DFT results

| crystal | symmetry | method | crystallographic density D_x [g/cc] | Fermi-level density of states [per eV per atom] |
|---|---|---|---|---|
| monoclinic MgSc₃GeN₅ | Pm | r2SCAN | 4.33 | 0.04 |